Relaxed structures from a DFT study of an O vacancy holding one H in amorphous In-Ga-Mg oxide (In:Ga:Mg = 1:1:1)

They can include metastable forms and reference structures, such as a clean host or a free molecule. Learned potentials proposed many of the starting structures, and made any amorphous part.

A periodic cell (Ga22HIn22Mg22O87, charge +1), relaxed in HSE06:
154
Lattice="12.4288 0 0 0 12.4288 0 0 0 12.4288" pbc="T T T"
O 6.799 8.827 0.047
In 1.894 0.162 0.315
O 5.247 6.195 0.339
O 8.326 1.628 0.408
Ga 1.302 4.574 0.394
O 8.383 11.324 0.402
O 8.342 5.825 0.523
O 5.704 2.868 0.648
In 6.676 4.642 0.589
O 2.084 6.413 0.623
Ga 9.555 0.327 0.665
Mg 6.557 0.98 0.735
O 0.182 2.817 0.721
Ga 8.405 9.507 0.741
Ga 11.45 6.915 0.798
In 2.028 8.776 0.886
O 3.249 1.646 1.001
Ga 11.006 3.807 0.958
O 12.382 8.48 1.032
O 12.132 5.268 1.295
In 5.31 7.976 1.521
O 4.853 10.019 1.533
H 2.122 10.326 1.886
O 2.235 4.213 2.029
O 11.218 10.842 2.13
O 1.051 0.488 2.169
O 10.31 0.895 2.305
O 5.731 0.312 2.401
O 9.978 3.94 2.432
O 3.32 7.859 2.402
O 8.723 8.795 2.399
Ga 2.596 6.032 2.476
In 1.108 2.533 2.632
In 8.369 6.521 2.569
O 10.627 6.898 2.568
O 6.993 4.796 2.66
In 11.15 8.932 2.845
In 4.006 1.343 2.94
Ga 5.027 11.103 2.944
Ga 9.551 2.352 3.115
O 6.402 7.514 3.228
O 7.808 1.827 3.297
In 1.318 11.271 3.357
O 1.234 6.661 3.518
Ga 10.725 11.994 3.512
Ga 6.791 3.308 3.596
O 3.409 11.781 3.626
O 4.031 5.624 3.675
In 11.986 5.556 3.711
O 0.591 9.416 3.933
O 12.4 3.578 3.995
Mg 8.201 9.662 4.065
O 6.45 10.717 4.051
Mg 7.452 0.058 4.171
O 2.548 2.201 4.209
O 5.139 2.724 4.151
Mg 2.273 8.194 4.2
Ga 5.096 6.943 4.423
O 9.193 11.443 4.388
O 8.633 6.23 4.627
O 12.177 12.252 4.684
O 10.139 8.944 4.8
O 10.102 2.098 4.891
In 3.497 4.053 4.875
O 4.292 8.513 4.994
O 7.35 3.514 5.419
Mg 11.865 2.559 5.503
Ga 9.815 7.26 5.476
O 11.574 6.668 5.604
Mg 12.33 8.678 5.646
Mg 5.832 9.698 5.564
Mg 7.443 5.362 5.86
O 7.512 0.899 6.042
Mg 2.78 1.374 6.017
Ga 8.704 2.368 5.976
O 2.127 5.098 5.974
O 5.646 6.057 5.968
O 4.475 0.373 6.226
In 5.715 2.087 6.223
O 1.711 8.294 6.161
O 7.7 9.611 6.271
In 9.572 10.425 6.425
O 0.912 1.667 6.746
O 3.842 2.962 6.702
Mg 3.415 8.928 6.747
In 12.078 12.121 6.795
O 11.645 10.023 6.906
O 11.579 3.876 6.966
Mg 1.986 6.651 7.128
O 4.892 10.056 7.216
In 1.213 3.879 7.282
O 9.528 7.275 7.275
O 10.017 12.154 7.539
Mg 11.234 6.179 7.652
Ga 4.855 11.81 7.703
O 9.11 2.556 7.757
O 7.777 5.108 7.758
Ga 5.255 6.359 7.782
O 3.707 7.346 7.858
In 8.018 0.716 8.186
O 6.301 2.331 8.265
Mg 6.65 9.713 8.343
Ga 8.182 6.778 8.359
O 6.527 7.605 8.404
Ga 10.655 3.313 8.493
O 0.932 5.661 8.5
O 6.517 11.762 8.546
Mg 4.247 3.031 8.733
Mg 12.384 9.487 8.726
O 0.46 12.051 8.665
O 5.208 4.813 8.797
Ga 6.895 3.98 8.915
Mg 1.009 1.523 9.049
O 2.228 3.22 8.996
O 3.649 12.363 8.985
O 11.568 7.721 9.06
O 1.954 9.524 9.107
O 10.505 5.003 9.223
O 11.519 1.992 9.446
Mg 10.775 12.325 9.66
In 3.494 8.333 9.776
O 8.134 9.706 9.832
Ga 2.068 4.796 9.996
O 8.842 0.574 10.074
Mg 12.045 6.075 10.101
O 5.313 9.335 10.057
O 11.216 10.364 10.125
In 1.898 11.359 10.075
O 8.485 7.001 10.156
In 9.999 8.598 10.249
O 3.079 6.339 10.26
Ga 4.629 0.366 10.519
O 4.473 2.159 10.559
O 7.714 3.907 10.57
Mg 6.948 8.241 10.563
Mg 7.814 11.462 10.779
O 1.252 0.938 10.936
Mg 8.739 2.285 11.115
O 0.617 4.719 11.093
In 9.322 5.283 11.088
Mg 11.959 1.983 11.43
O 6.075 12.165 11.511
O 10.873 6.643 11.557
O 3.49 11.683 11.552
O 10.292 3.412 11.753
O 3.092 4.282 11.795
O 10.978 0.189 11.917
In 5.05 10.252 11.929
Ga 3.595 6.211 12.002
O 3.606 8.435 11.97
O 1.144 10.663 12.043
Ga 4.07 2.805 12.235
O 9.974 9.094 12.31
In 11.529 10.522 12.288
